DFT results

| Compound | Case | Theory | Remark | Stored energy of the relaxed damage [eV] |
|---|---|---|---|---|
| Sb2Te3 | recoiling Te atom, tetradymite structure, bonded to 6 Sb, 140-atom cell at 0 K, at r2SCAN+rVV10's lattice, kicked about 3° off the line of one of its bonds, towards that neighbour, 3° from pointing at a bonded neighbour, 132° from the c axis, on a line that passes 0.2 Å from the Sb atom 3.2 Å ahead, one trajectory after a recoil of 9.09 eV | RPBE on r²SCAN geometries | not checked against measurements | 1.13 |